{"formula": "F-43m ZnTe(110) on I-42d CuGaS2(110)", "xc": "r2SCAN+rVV10 with HSE06 band edges", "VBM of ZnTe relative to CuGaS2 [eV]": 0.168, "CBM of ZnTe relative to CuGaS2 [eV]": 0.0181}
{"formula": "cubic HfO2(111) with a PbBr2(001) overlayer", "xc": "r2SCAN+rVV10 with HSE06 band edges", "VBM of PbBr2 relative to HfO2 [eV]": 0.977, "CBM of PbBr2 relative to HfO2 [eV]": -0.942}
{"formula": "BaSe(100) with a RbIO3(11-20) overlayer", "xc": "r2SCAN+rVV10 with HSE06 band edges", "VBM of RbIO3 relative to BaSe [eV]": -1.74, "CBM of RbIO3 relative to BaSe [eV]": -0.820}
{"formula": "orthorhombic BaTiO3(010) with a NdScO3(100) overlayer, lattice match 2", "xc": "r2SCAN+rVV10 with HSE06 band edges", "remark": "4f levels left out", "VBM of NdScO3 relative to BaTiO3 [eV]": -0.0422, "CBM of NdScO3 relative to BaTiO3 [eV]": 2.56}